formula & symmetry & method & result \\
\hline
BiSbTe & No. 62 & r2SCAN+rVV10 & first moment of the normalized bismuth partial phonon density of states 68 1/cm; first moment of the normalized antimony partial phonon density of states 106 1/cm; first moment of the normalized tellurium partial phonon density of states 87 1/cm \\
jimboite (manganese orthoborate) & - & r2SCAN+U & first moment of the normalized manganese partial phonon density of states 185 1/cm; first moment of the normalized boron partial phonon density of states 877 1/cm; first moment of the normalized oxygen partial phonon density of states 480 1/cm \\